{"formula": "BaBe2N2", "sg": "I4/mcm", "xc": "HSE06 hybrid DFT", "computed least direct gap [eV]": 2.39, "density [g/cm³]": 4.58, "energy above competing phases [meV/atom]": -112}
{"formula": "trigonal SrMg₂Bi₂", "sg": "P3̄m1", "xc": "HSE06 hybrid DFT", "computed least direct gap [eV]": 1.07}